First-principles data

gas-phase dissociative ionization e⁻ + SnH2Me2 → SnH2Me + CH3⁺ + 2 e⁻ by ωB97M-V//ωB97X-D3(BJ) (remark: not checked against measurements) -> thermochemical threshold energy at 0 K 12.69 eV
dissociative attachment process e + ZrF2Cl2 → F⁻ + ZrFCl2 in the gas phase by ωB97M-V//ωB97X-D3(BJ) (remark: not checked against measurements) -> thermochemical threshold energy at 0 K 3.21 eV
gas-phase dissociative ionization e⁻ + RuEt(CO)2 → Ru(CO)2⁺ + C2H5 + 2 e⁻ by PBE0-D3(BJ)//ωB97X-D3(BJ) (remark: not checked against measurements) -> thermochemical threshold energy at 0 K 9.99 eV
H-loss channel forming OAc⁻ in DEA to gaseous AcOH, parent molecule: acetic acid by ωB97M-V//ωB97X-D3(BJ) (remark: not checked against measurements) -> thermochemical threshold energy at 0 K 1.44 eV
the gas-phase dissociative ionization e⁻ + Mo(NtBu)2(NMe2)2 → Mo(NtBu)2(NMe2) + NMe2⁺ + 2 e⁻ by PBE0-D3(BJ)//ωB97X-D3(BJ) (remark: not checked against measurements; a ground state's spin is unsure; the ion is taken intact, though it has a lower isomer) -> thermochemical threshold energy at 0 K 11.81 eV
gas-phase dissociative ionization e⁻ + PCl2(NEt2) → PCl2⁺ + NEt2 + 2 e⁻ by PBE0-D3(BJ)//ωB97X-D3(BJ) (remark: not checked against measurements) -> thermochemical threshold energy at 0 K 11.63 eV
the gas-phase dissociative electron attachment e⁻ + RhS → Rh + S⁻ by ωB97M-V//ωB97X-D3(BJ) (remark: not checked against measurements; a ground state's spin is unsure; an atom's spin-orbit lowering may be too small) -> thermochemical threshold energy at 0 K 1.44 eV
gas-phase dissociative ionization e⁻ + Me2S2 → SMe⁺ + SMe + 2 e⁻, parent molecule: dimethyl disulfide by PBE0-D3(BJ)//ωB97X-D3(BJ) (remark: not checked against measurements) -> thermochemical threshold energy at 0 K 11.82 eV